Computed values

- Ba2IrRh3Ga10 [Cm]: r2SCAN mass density 7.627 g cm⁻³, average nearest-neighbor distance ⟨d$_{NN}$⟩ 2.566 Å, unit cell dimension a 11.49 Å, b-axis length 7.121 Å, unit-cell edge length c 8.432 Å, conventional-cell β 111.6 °
- monoclinic Al2 Ge4 Sr3 [C2/m]: MS0 calculated gap between the highest occupied and lowest unoccupied levels 0.000 eV
- α-NiMoO$_4$, As$_{Ni}$ (site 2 of 2), 1 in 4: AM05 total magnetization of the cell 5 Bohr magnetons, largest single-site spin moment (m$_{max}$) 1.385 Bohr magnetons
- orthorhombic Al3 Co3 Hf2 Ru3 Zr1 [Imm2]: HSE06 energy of mixing ΔE$_{mix}$ (reference states: HfRuCoAl and ZrRuCoAl, both in space group F-43m) 0.120 meV atom⁻¹
- orthorhombic Ni3 P1 [Cmcm], (0 0 1)-oriented surface, 16.4 Å film: HISS calculated VBM–CBM gap 0.00 eV [measured: bulk Ni3 P1 (I-4): band gap = 0 eV (a metal, no gap)]
- orthorhombic Pd3 Ti2 [Cmcm], (1 1 0)-oriented surface, 8.9 Å film: HSE06 mean density of states in a window of roughly ±0.2 eV centred on E$_F$ 0.564 states/eV per atom
- orthorhombic Mo2 S8 V1 Zr1 [Imm2], Sc$_{Mo}$, 1 in 4: PET-OMat-S (machine-learned potential) (remark: doubtful: it includes the strain energy of another functional's geometry) substitution energy -0.28 eV
- orthorhombic C4 N1 Ti5 [Immm]: r2SCAN ΔE$_f$ -1.26 eV per atom
- PoSbBr [P3m1], sheet, 3 layers: LDA cleavage energy E$_{cl}$ 0.59 J/m2
- trigonal As2 Ga6 P1 Sb3 [P3m1], neutral Sb$_{As}$ (site 1 of 2), 36-atom cell, from the pure elements: OFR2 (remark: doubtful: it includes the strain energy of another functional's geometry) ΔE$_f$ 0.28 eV
- cubic Mn [Pm-3n], (1 1 1)-oriented surface, 5.4 Å film: MEAM (force field) surface energy γ 1.50 J/m2
- tetragonal Pt1 Rh4 Ta5 [P4/mmm]: PBEsol min. optical phonon freq. at Γ (imag. as negative) 46.44 cm^-1